Simulation summary

At the ωB97M-V//ωB97X-D3(BJ) level, the gas-phase ion-pair formation e⁻ + YH(OiPr)2 → Y(OiPr)2⁺ + H⁻ + e⁻ (remark: not checked against measurements) shows a thermochemical threshold energy at 0 K of 7.55 eV.
According to HSE06 on r²SCAN+rVV10 geometries, Br_S-doped HfS2 (P-3m1) at 5.56% site fraction, 1.7×10²¹ Br/cm³ (layered bulk, periodic dopants (q = 0), undoped r2SCAN+rVV10 cell, w/o SOC) (remark: this method missed its lab check) has a computed change in the band gap (undoped host with as many electrons in jellium) of -0.016 eV, an optical effective mass (undoped host with as many electrons in jellium) of 0.666 m_e and a unscreened plasma energy (undoped host with as many electrons in jellium) of 1.85 eV.
According to harmonic transition-state theory on rev-vdW-DF2, the reaction AlH2(dmap)* → AlH2* + dmap* on Ni(111) (dmap: 1-dimethylamino-2-propoxide) (remark: this method missed its lab check on barriers; only an estimate, as no saddle converged; a reactant or product has no intact minimum; further bonds break past the saddle) has a log10 of the forward rate constant in s⁻¹ (200 °C) of -4.0, a log10 of the forward rate constant in s⁻¹ (300 °C) of -1.1, a log10 of the forward rate constant in s⁻¹ (400 °C) of 0.9 and a log10 of the reaction probability per collision from the gas (300 °C) of 0.0.
At the transition-state theory on PBEsol with r²SCAN+rVV10's prefactor level, Ga/Cu(110) (single adatom) (remark: the same calculation in r2SCAN+rVV10 missed its lab check on barriers) shows a rate per path of hopping in the easiest direction (25 °C) of 9.9e+07 s⁻¹, a rate per path of hopping in the easiest direction (100 °C) of 7.4e+08 s⁻¹, a rate per path of hopping in the easiest direction (250 °C) of 7.4e+09 s⁻¹ and a rate per path of hopping in the easiest direction (400 °C) of 2.6e+10 s⁻¹.
According to harmonic transition-state theory on RPBE//rev-vdW-DF2, Al(acac)(CH3)* → Al(CH3)* + acac* on Mo(111) (acac: acetylacetonate) has a log10 of the forward rate constant in s⁻¹ (200 °C) of -0.9, a log10 of the forward rate constant in s⁻¹ (300 °C) of 1.8, a log10 of the forward rate constant in s⁻¹ (400 °C) of 3.7 and a log10 of the backward rate constant in s⁻¹ (300 °C, per site at unit coverages) of 2.9.
At the r²SCAN+rVV10 level, the band of the Mo-O stretch of O bonded to Mo (one mode per cell) at the reacting site after the step MoO2Cl2 → MoO2Cl* + Cl* on clean Ge(100)-p(2×2) with buckled dimers (slab model with a cell area of 1.3 nm²) (remark: the product may have lower forms) shows a mean length of the stretching bonds of 1.680 Å and a Cartesian force constant between the bond's two atoms (along the bond) of 48.0 eV/Å².
According to LAK with a full core hole on r²SCAN geometries, an O atom (neighbours Ga at 1.91 Å (which has 3 O), Zn at 2.00 Å (4 O), Zn at 2.00 Å (4 O), Zn at 2.17 Å (4 O); 2.48 Å from the defect) at an O vacancy (charge 0; the missing O was bonded to 1 Ga and 3 Zn; nearest metals Ga at 1.4 Å, Zn at 1.7 Å, Zn at 2.0 Å, Zn at 2.3 Å and Zn at 3.4 Å) in amorphous gallium-zinc oxide (1:5 Ga:Zn) (broadening of 1 eV, energy axis shifted so the ZnO peak matches experiment) (remark: such values missed their lab check; a learned potential made the glass) has an onset of the O K-edge absorption (where the cross-section reaches 0.25 Mb) of 532.14 eV, a centroid of the O K-edge absorption (over 528 to 548 eV) of 538.46 eV, a peak energy of the O K-edge absorption (1st of 2 peaks) of 535.1 eV and a peak energy of the O K-edge absorption (2nd of 2 peaks) of 539.4 eV.
According to ωB97X-D3(BJ), gaseous NbF5(thf)⁻ (doublet, anion of: pentafluoro(tetrahydrofuran)niobium) has a shortest Nb-F distance (center to ligand) of 1.910 Å, a longest Nb-F distance (center to ligand) of 1.996 Å, a Nb-O distance of 2.324 Å, a smallest F-Nb-F angle of 88 degrees, a largest F-Nb-F angle of 174 degrees and a smallest F-Nb-O angle of 79 degrees.
At the RPBE//r²SCAN+rVV10 level, the reaction SiH2Cl* + H* → SiH2* + HCl(g) (elimination from an adsorbed fragment; the group's Cl leaves with the other site's H) at two bonded surface atoms (Si-SiH2Cl and C-H) on otherwise H-covered 4H-SiC(11-20) (1.07 nm² cell) (remark: not checked against measurements; the reference surface relaxed to a lower form) shows a reaction energy (to the separated products) of 2.59 eV, a reaction energy (to the adsorbed products, before desorption) of 2.63 eV and a desorption energy of the gaseous product of -0.04 eV.
At the HSE06 level, the V(B)–Si(B) complex in boron nitride [F-43m] (charge +1, spin 3/2, about Cs symmetry, nucleus: N with 3 B at 1.52 to 1.53 Å, 2.85 Å from the atom with the most spin, mean of 2 alike) shows a principal ¹⁴N hyperfine value (smallest in size) of 3.24 MHz, a principal ¹⁴N hyperfine value (middle in size) of 3.28 MHz, a principal ¹⁴N hyperfine value (largest in size) of 39.8 MHz and a core-polarization part of the isotropic ¹⁴N hyperfine coupling of -12.2 MHz.
At the r²SCAN+rVV10 level, a lone Sn ad-atom directly on MgO(100), with no layer in between (remark: this method missed its lab check on barriers; a lower route may have been missed; assumes that the spin changes freely along the path) shows a hopping diffusion barrier in the easiest direction of 0.762 eV.
According to LC-ωPBE-D3(BJ)/SMD//B3LYP-D4, the reaction HF + Si(NH2)3(NHSiF3) → SiF4 + Si(NH2)4 in aqueous solution (un-ionized molecules at 1 M in pure water, without explicit solvation) (remark: checked against only a few measurements; the continuum hydrates HF too weakly) has a Gibbs energy of reaction at 25 °C of -23.5 kJ/mol.
According to r2SCAN, an O vacancy with one H 3.1 Å away (charge 0; as H on metal; the missing O was bonded to 2 Ga and 1 Zn; the metals nearest to the vacant site are In at 1.9 Å, Zn at 2.2 Å, Ga at 2.7 Å, In at 3.0 Å and Ga at 3.1 Å) in non-crystalline In–Ga–Zn oxide with [In]:[Ga]:[Zn] = 1:1:2 (remark: not checked against measurements; a learned potential made the glass; it may ionize in a larger cell; this form is never the stable one in HSE06) has a standard deviation of the whole ESR pattern from In, Ga and H hyperfine splittings of 412.5 mT, a standard deviation of the whole ESR pattern from In, Ga and H hyperfine splittings (without the nucleus that adds most) of 11.3 mT and a participation ratio of the spin (as a share of a cell of about 160 atoms) of 0.043.
According to DD-r²SCAN, a P(O) center in monoclinic gallium sesquioxide (3-fold Ga-coordinated O site, mean distance 1.91 Å, total magnetic moment 1 μB for q = 0 and 0 μB for q = -1) (remark: one charge is never the lowest (negative U); such values missed their lab check) has an emission width at 0 K (electron capture at charge 0) of 0.50 eV.
According to r²SCAN+rVV10, a C atom (in C12H33N4Zr; bonded to 3 H and C; C-C 1.51 Å) of reacted Zr(NEtMe)4 (turned into C12H33N4Zr (with H from the slab, on O)) on (0001) face of beta-Si3N4 bearing 6.0 OH and 6.0 NH species per square nanometre (surface concentration Γ = 0.67 nm⁻²) (remark: the surface is metastable, as it has a lower form; other products may be lower) has a bond length C-H of 1.09 Å and a height above the adsorbate-free surface's top heavy atom of 3.9 Å.
At the TASK on r²SCAN geometries level, Ti-substituted Si (Fd-3m, dopant site fraction 3.12%, dopant density 1.5×10²¹ cm⁻³) (neutral dopants arranged periodically, fixed undoped r2SCAN cell, without spin-orbit interaction) (remark: not checked against measurements) shows a shift on doping of the lowest level into which the valence band edge splits of -0.214 eV, a spectral weight of the lowest level into which the valence band edge splits of 83 %, a shift on doping of the second-lowest level into which the valence band edge splits of 2.450 eV and a spectral weight of the second-lowest level into which the valence band edge splits of 7 %.
At the r²SCAN on r²SCAN+rVV10 geometries level, a surface Al atom (bonded to 3 N, and to C of the adsorbate; level with the adsorbate-free surface's top heavy atom) beside intact adsorbed CF2 on clean (10-10)-oriented AlN surface (surface concentration Γ = 1.08 nm⁻²) (remark: at best metastable, as a reacted form is lower) shows a Bader charge of Al (ground state) of 2.35 e and a Bader charge of Al (with the core hole, counting its charge) of 2.51 e.
According to PBEsol on HSE06 geometries, the Nb(Hf)–F(O) complex in monoclinic hafnium(IV) oxide [P2_1/c] (charge -1, spin 1/2, on the O site with 3 Hf at a mean 2.08 Å, about C1 symmetry, nucleus: Hf with 7 O at 2.04 to 2.29 Å, 3.31 Å from the atom with the most spin) (remark: this charge is never the stable one) has a net spin on the atom (in its Voronoi cell) of -0.002 electrons.
According to r²SCAN+rVV10, the band of the O-H stretch of weakly hydrogen-bonded OH bonded to Si (the lower in wavenumber of 2 such; 3 modes per cell) at the reacting site before the step O-SiMe3* + BCl3 → O-BCl2* + SiMe3Cl (earlier: SiMe3(NMe2) binds at O-H and loses NMe2 as HNMe2) on OH-terminated α-cristobalite SiO2(101) with 4.9 single Si-OH groups per nm² (slab model with a cell area of 1.6 nm²) (remark: such values missed their lab check in r2SCAN+rVV10; rough for a hydrogen-bonded group) has an anharmonic wavenumber (Morse estimate) of 3495 cm-1.
According to r²SCAN ΔSCF, an O atom (of a hydroxyl; neighbours Zn at 2.08 Å (which has 4 O), In at 2.17 Å (6 O), Zn at 2.21 Å (6 O); H at 0.972 Å; 0.97 Å from the defect) at interstitial H (charge +1; as a hydroxyl; nearest metals Zn at 2.5 Å, In at 2.6 Å, Zn at 2.7 Å, Ga at 2.9 Å and Zn at 2.9 Å) in non-crystalline In–Ga–Zn oxide with [In]:[Ga]:[Zn] = 2:1:1 (remark: a learned potential made the glass; includes a lasting rearrangement of the glass; without the cell's charged background, about 0.2 eV higher per unit of positive charge) has a core-level O 1s binding-energy shift (relative to its element's mean in the defect-free film) of 1.82 eV.
According to DD-PBE0 on HSE06 geometries, the F(i)–Fe(Ga) complex in wurtzite gallium mononitride [P6_3mc] (charge -1, spin 5/2, about Cs symmetry, nucleus: Fe with 1 F at 1.95 Å and 4 N at 1.98 to 2.06 Å, part of the defect and with the most spin) has a net spin on the atom (in its Voronoi cell) of 4.098 electrons.
At the r²SCAN+rVV10 level, polar orthorhombic (Pca21) ZrO2 with N on 1.56% of the anion sites and Cl on 1.56% of the anion sites (stress-free, Zr32O62NCl cell) shows a mean Bader charge of Zr of 2.68 e, a mean Bader charge of O of -1.34 e, a mean Bader charge of N of -1.66 e and a mean Bader charge of Cl of -0.70 e.
At the PBEsol level, the band of the bend of OH bonded to two Zr (the highest in wavenumber of 3 such; 2 modes per cell) at the reacting site before the step O-H* + HfCl4 → O-HfCl3* + HCl on hydroxylated monoclinic ZrO2(001), with 7.5 bridging OH per nm² (1.1 nm² cell) (remark: not checked against measurements) shows an infrared intensity (per cell, field normal to the surface) of 3.3 km/mol.
According to DD-PBE0 on HSE06 geometries, the Sb(Si)–Au(Si) complex in diamond cubic elemental silicon [Fd-3m] (charge +1, spin 1/2, about Cs symmetry, nucleus: Si with 4 Si at 2.35 to 2.36 Å, 3.77 Å from the atom with the most spin, mean of 2 alike) (remark: the ground state is unsure; the isotropic part lacks core polarization) has an isotropic ²⁹Si hyperfine coupling a of -16.5 MHz and an axial ²⁹Si hyperfine coupling b (A∥ = a + 2b) of -4.47 MHz.